{"formula": "cubic PdNiInSn", "sg": "F-43m", "xc": "DFT (PBEsol)", "frequency of the lowest Γ-point optical mode (negative values denote imaginary frequencies) [cm^-1]": 89.03, "electron-phonon coupling constant λ": 0.777, "300 K electron mean free path [nm]": 4.227}
{"formula": "CoAgTe4", "sg": "P2/m", "case": "at 1 GPa", "xc": "DFT (PBEsol)", "frequency of the lowest Γ-point optical mode (negative values denote imaginary frequencies) [cm^-1]": 66.66}